DFT results

Task: estimate the r²SCAN+rVV10 result for UO2(SeO3) in P21/m.
Answer: shear modulus 24 GPa and Young's modulus 58 GPa

Q: What does r²SCAN+D4 give for AuTiTe4 in P21/m?
A: The volume is 27.2 Å³ per atom.

Task: estimate the r²SCAN result for Cs2CaCl4 in I4/mmm.
Answer: volume 35.8 Å³ per atom

Task: estimate the HSE result for cubic BaF2 in Fm-3m.
Answer: computed least direct gap 8.95 eV
Experiment gives BaF2 (Fm-3m) a smallest direct gap of 11.0 eV (fluorite, single crystal, Γ15-Γ1 interband transition, above exciton peak, reflection spectra).

Task: estimate the r²SCAN+rVV10 result for a (010)-oriented AcTe3 surface in Cmcm.
Answer: surface energy 0.17 J/m²

Task: estimate the r²SCAN result for the (11-24) surface of TiBeSi in P63/mmc.
Answer: surface energy 2.09 J/m²

Q: What does r²SCAN give for Si16C15N in Pm (remark: or more)?
A: The hole mass in the heaviest direction is 50 mₑ.

Task: estimate the r²SCAN+U result for CuIn11W12O48 in C2/m.
Answer: density 8.24 g/cm³ and energy above competing phases 22 meV/atom

Task: estimate the r²SCAN result for Re3N in P63/mmc.
Answer: volume 12.3 Å³ per atom

Task: estimate the r²SCAN+rVV10 result for LiGeO2F in Pbca.
Answer: density 4.80 g/cm³ and cohesive energy 4.78 eV/atom

Q: What does r²SCAN give for Fe2Co3NiCuTe in R-3m?
A: The volume is 14.1 Å³ per atom.

Q: What does r²SCAN give for Sc4Zr2Cu8Be12Zn3 in C2/m?
A: The formation energy is -0.26 eV per atom.